| Formula | Space group | Method | g(EF) [per eV per atom] |
|---|---|---|---|
| Zn2Ag2Y | No. 139 | r2SCAN meta-GGA | 0.48 |
| ZrZnSi | Pnma | r2SCAN meta-GGA | 0.15 |
| IrCoLa | No. 12 | r2SCAN meta-GGA | 0.47 |
| CeLa4N5 | No. 79 | r2SCAN meta-GGA | 0.32 |